Simulation summary

Within HISS, a vacant O site neighboring a substitutional S impurity at the O site in α-quartz SiO2 (overall spin moment 1 μB when the defect charge is +1, 0 μB when it is 0, metastable arrangement when it is +1) (remark: one charge is never the lowest (negative U)) is found to have a total mass-weighted distortion ΔQ (+1/0) of 1.92 amu^½ Å and a peak atomic displacement for the +1/0 charge-state pair of 0.13 Å. Within hybrid DFT (HSE06), interstitial O in 4H-SiC [P63mc] (net spin 1 μB at charge -1 and 0 μB at charge -2, in a metastable form at charge -1) (remark: one charge is never the lowest (negative U)) is found to have a total mass-weighted distortion ΔQ (-1/-2) of 1.45 amu^½ Å and a peak atomic displacement for the -1/-2 charge-state pair of 0.21 Å.